Simulation summary

[r2SCAN] Hf3Ni on amorphous HfO2 (remark: a learned potential made the glass): separated-electrode WF = 3.625 eV, unrelaxed W_sep = 3.777 J/m2
[r2SCAN+rVV10] As2Se3(010) (P21/c)/ScNiBi(110) (F-43m): work of separation W_sep = 1.19 J/m2, shortest interatomic distance across the interface = 2.34 Å, interfacial dipole = 0.70 eV
[r2SCAN] amorphous SiO2/largely crystalline HfO2 with an oxide layer of B, at 10.9×10¹⁴ cations/cm² (remark: a learned potential made the glass; this method failed its lab check): ΔVt = -0.184 V, extra thickness = 3.281 Å, energy per cation with respect to the bulk crystalline oxide = 0.142 eV
[r2SCAN] GaN channel with an a-Mg0.8Nb0.2O1.11N0.12 dielectric (remark: a learned potential made the glass): density of the insulating layer = 3.560 g/cm3, ion-clamped dielectric constant of the insulator = 3.523
[r2SCAN with HSE06 band edges] V3Si on Si(110), with segregated Te (remark: this method failed its lab check): n-SBH = 0.15 eV, p-SBH = 0.97 eV
[r2SCAN+rVV10] I4/mmm Ba2ZrO4(001) on P-3m1 BaMg2Bi2(0001): work of separation W_sep = 1.10 J/m2, shortest interatomic distance across the interface = 1.97 Å, interfacial dipole = -3.07 eV
[r2SCAN with HSE06 band edges] crystalline Ir3Mo gate electrode on a-HfSiO4, interfacial oxygen 7 nm⁻² (remark: a learned potential made the glass; doubtful): p-SBH = 3.065 eV
[r2SCAN] crystalline Ag on amorphous HfSiO4 (remark: a learned potential made the glass; this method failed its lab check): effective workfunction Φ_eff = 4.436 eV
[r2SCAN+rVV10] Cu(111) on top of CaO(001): film–substrate separation = 2.58 Å
[r2SCAN+rVV10 with HSE06 band edges] Au(001) on top of baddeleyite-type HfO2(111): n-SBH = 2.30 eV; vs experimental value: Au on HfO2: Schottky barrier for electrons 3.7 eV (film, internal photoemission)
[r2SCAN+rVV10 with dielectric-dependent hybrid r2SCAN band edges] film of CuInSe2(101) (I-42d) on ZnSnP2(101) (I-42d), fit 2 (remark: this method missed its lab check): valence band lineup (CuInSe2 measured from ZnSnP2) = -0.33 eV, conduction band lineup (CuInSe2 measured from ZnSnP2) = -1.33 eV
[r2SCAN+rVV10 with HSE06 band edges] 1L HfS2 supported on Bi(0001) (remark: this method failed a lab check: a barrier's change between two contacts, against spectra): n-SBH = 0.228 eV, p-SBH = 1.825 eV
[r2SCAN with hybrid band edges] 4H-SiC channel with an a-Hf2Lu2O7 dielectric (remark: a learned potential made the glass; this method failed a lab check: barrier for electrons): conduction band offset (Hf2Lu2O7 relative to 4H-SiC) = 0.647 eV
[r2SCAN+rVV10 with HSE06 band edges] film of MnS(100) (Fm-3m) on SrO(100) (Fm-3m): valence band lineup (MnS measured from SrO) = 2.52 eV, conduction band lineup (MnS measured from SrO) = 0.56 eV
[r2SCAN with hybrid band edges] GaN channel with an a-Mg2Nb2O7 dielectric (remark: a learned potential made the glass): valence band offset (barrier for holes) = 1.486 eV
[HSE06 + SOC] MgTe/CdSeTe (56.25% Te) on a (001) CdTe substrate: conduction band lineup (CdSe0.4375Te0.5625 measured from MgTe) = -1.378 eV, valence band lineup (MgTe measured from CdSe0.4375Te0.5625) = -0.497 eV, calculated bandgap of MgTe = 2.935 eV, calculated bandgap of CdSe0.4375Te0.5625 = 1.060 eV
[a dielectric-dependent hybrid + SOC] BaTiO3/KTaO3 on a (001) BaTiO3 substrate: valence band lineup (BaTiO3 measured from KTaO3) = 0.413 eV, calculated bandgap of BaTiO3 = 3.187 eV, calculated bandgap of KTaO3 = 3.768 eV
[r2SCAN+rVV10] Ni(001) on top of SnO2(101) (remark: this method failed a lab check: a work of adhesion's change between two substrates): work of separation W_sep = 2.49 J/m2, work of adhesion (capped at twice the metal surface energy) = 2.49 J/m2, contact angle θ = 98 °
[r2SCAN+rVV10] monolayer ZrS2 on Mo(100) (remark: the sheet didn't stay whole): unrelaxed work of adhesion = 3.153 J/m2, vertical separation d_z at the interface = 1.495 Å, contact work function = 3.920 eV, ΔE_vac on adding the sheet = 1.387 eV
[r2SCAN] Se-for-Ge/Si substitution at the NiSi0.5Ge0.5(10-1)/Si0.5Ge0.5(111) heterointerface, 1.88×10¹⁴ cm⁻² (remark: an idealized interface; this method failed its lab check): ΔE_seg (Si0.5Ge0.5 bulk → interface) = -2.55 eV, ΔE_seg (NiSi0.5Ge0.5 bulk → interface) = -1.69 eV, E(dopant in NiSi0.5Ge0.5) − E(dopant in Si0.5Ge0.5) = -0.86 eV, ΔΦ_Bn (doped − undoped) = -0.10 eV
[r2SCAN+rVV10 with HSE06 band edges] Cr2AlC(0001) (P63/mmc)/CuGaTe2(110) (I-42d) interface (remark: this method failed a lab check: a barrier's change between two metals on one substrate): n-SBH = 0.46 eV, p-SBH = 0.74 eV
[HSE06 + SOC] In0.25Ga0.75As0.375P0.625/GaAs on a (001) GaAs substrate: conduction band lineup (GaAs measured from In0.25Ga0.75As0.375P0.625) = -0.106 eV, valence band lineup (In0.25Ga0.75As0.375P0.625 measured from GaAs) = -0.224 eV, calculated bandgap of In0.25Ga0.75As0.375P0.625 = 1.634 eV, calculated bandgap of GaAs = 1.304 eV
[r2SCAN] Pt2Si on top of 4H-SiC(000-1): interfacial energy γ = 1.45 J/m2
[r2SCAN+rVV10] TiN(001) on top of Sn-terminated SrSnO3(010) (remark: this method failed its lab check): work of separation W_sep = 2.42 J/m2, work of adhesion (capped at twice the metal surface energy) = 2.42 J/m2
[r2SCAN+rVV10] HfO2(100) (Pca21)/TaC(100) (Fm-3m) (remark: this method missed its lab check): static dielectric constant ε_⊥ of the film perpendicular to its plane = 18.6
[r2SCAN+rVV10 with HSE06 band edges] 1L-PbI2/1L-BiBrTe (remark: this method failed a lab check: barrier for holes): valence band lineup (BiBrTe measured from PbI2) = 0.880 eV
[r2SCAN] amorphous Zr0.7Ti0.3O2 on GaN (remark: a learned potential made the glass): density of the insulating layer = 4.862 g/cm3, ion-clamped dielectric constant of the insulator = 4.776
[r2SCAN with HSE06 band edges] Ti3SiC2 on top of GaSb(001) (remark: this method failed a lab check: a barrier's change between two contacts on one III–V crystal; this method failed a lab check: a barrier's change between two nitrides or other such compounds on Si or Ge): n-SBH = 0.31 eV, p-SBH = 0.22 eV
[r2SCAN] GaN channel with an a-Ta0.6Dy0.4O2.1 dielectric (remark: a learned potential made the glass): density of the insulating layer = 7.640 g/cm3, ion-clamped dielectric constant of the insulator = 3.788
[r2SCAN+rVV10 with HSE06 band edges] film of ZnAl2Te4(100) (I-4) on CrN(100) (Fm-3m): valence band lineup (ZnAl2Te4 measured from CrN) = -0.43 eV, conduction band lineup (ZnAl2Te4 measured from CrN) = 0.15 eV
[a dielectric-dependent hybrid + SOC] β-(Al0.25Ga0.75)2O3/β-AlIn0.25Ga0.75O3 on a (001) β-Ga2O3 substrate: conduction band lineup (β-AlIn0.25Ga0.75O3 measured from β-(Al0.25Ga0.75)2O3) = 0.166 eV, calculated bandgap of β-(Al0.25Ga0.75)2O3 = 5.391 eV, calculated bandgap of β-AlIn0.25Ga0.75O3 = 5.706 eV
[r2SCAN] RhSn on top of Ge(110): interfacial energy γ = 0.67 J/m2